Calculated properties

At the r²SCAN+rVV10 level, Tl3In(SO4)4F4 (P-1) shows a conduction-band effective mass of 0.84 mₑ.
According to r²SCAN+rVV10, AgCs$_{2}$I$_{3}$ (Pnma, no. 62) has a conduction-band effective mass of 0.38 mₑ.
According to DFT (r2SCAN), SiC (Cmc2$_{1}$, no. 36) has a conduction-band effective mass of 0.66 mₑ. In the lab, SiC (phase not stated) shows an electron mass of 0.6 m_e.
At the r²SCAN+rVV10, without spin-orbit coupling, over all directions level, wurtzite BN shows a conduction-band effective mass of 0.41 mₑ.
At the r²SCAN, without spin-orbit coupling, over all directions level, perovskite InBiO$_{3}$ (Pna2$_{1}$, no. 33) shows a conduction-band effective mass of 1.22 mₑ.
According to r²SCAN+rVV10, RbKNa$_{2}$Bi$_{2}$Si$_{2}$O$_{13}$C$_{2}$ (P1, no. 1) has a conduction-band effective mass of 1.57 mₑ.
At the HSE06 with spin-orbit coupling where it matters, over all directions level, BaGe$_{4}$O$_{9}$ (P321, no. 150) shows a conduction-band effective mass of 0.39 mₑ.
According to r²SCAN+rVV10, TlHo$_{3}$As$_{4}$O$_{16}$ (P$\bar{4}$m2, no. 115) has a conduction-band effective mass of 0.48 mₑ.
According to HSE06 with spin-orbit coupling where it matters, over all directions, Ga$_{2}$Mg$_{3}$BaGe$_{2}$O$_{10}$Cl$_{2}$ (P2$_{1}$/m, no. 11) has a conduction-band effective mass of 0.38 mₑ.
At the HSE06 with spin-orbit coupling where it matters, over all directions level, In$_{3}$BiO$_{6}$ (Ia$\bar{3}$, no. 206) (carriers: electrons) shows a conduction-band effective mass of 1.11 mₑ.
At the r²SCAN, without spin-orbit coupling, over all directions level, Ge$_{2}$SiO$_{6}$ (P4$_{2}$/mnm, no. 136) shows a conduction-band effective mass of 0.34 mₑ.
According to r²SCAN+rVV10, without spin-orbit coupling, over all directions, GaRbSe$_{2}$ (C2/c, no. 15) has a conduction-band effective mass of 0.90 mₑ.
At the r²SCAN, over all directions level, Cu$_{2}$YLuO$_{4}$ (R$\bar{3}$m, no. 166) shows a conduction-band effective mass of 0.75 mₑ.
According to HSE06 with spin-orbit coupling where it matters, over all directions, Be$_{4}$Zn$_{2}$SeS$_{5}$ (Cm, no. 8) (carriers: electrons) has a conduction-band effective mass of 0.38 mₑ.
At the HSE06 with spin-orbit coupling where it matters, over all directions level, ordered Sc$_{0.125}$Al$_{0.875}$N (Cm, no. 8) shows a conduction-band effective mass of 0.32 mₑ.
At the DFT (r2SCAN) level, Cu2AlBS4 (I-4) shows a conduction-band effective mass of 0.48 mₑ.
At the r²SCAN+rVV10 level, MgZnO2 (Pna21) shows a conduction-band effective mass of 0.32 mₑ.
According to r²SCAN, without spin-orbit coupling, over all directions, Al$_{10}$GaCu$_{3}$O$_{18}$ (C2/m, no. 12) has a conduction-band effective mass of 0.60 mₑ.
According to r²SCAN+rVV10, CaAs$_{2}$O$_{6}$ (P$\bar{3}$1m, no. 162) has a conduction-band effective mass of 0.49 mₑ.
According to HSE06 with spin-orbit coupling where it matters, over all directions, ordered Mg$_{0.8}$Zn$_{0.2}$O (Cmc2$_{1}$, no. 36) has a conduction-band effective mass of 0.37 mₑ.
At the r²SCAN+rVV10 level, Sn$_{2}$GaLiO$_{6}$ (Pnn2, no. 34) shows a conduction-band effective mass of 0.31 mₑ.
According to HSE06 with spin-orbit coupling where it matters, over all directions, chalcopyrite Ga$_{0.5}$Al$_{0.5}$N has a conduction-band effective mass of 0.27 mₑ.
At the r²SCAN, without spin-orbit coupling, over all directions level, MgLi$_{2}$SiSe$_{4}$ (I$\bar{4}$, no. 82) shows a conduction-band effective mass of 0.91 mₑ.
At the HSE06 with spin-orbit coupling where it matters, over all directions level, Mg4Sb2O9 (P-3c1) (carriers: electrons) shows a conduction-band effective mass of 0.38 mₑ.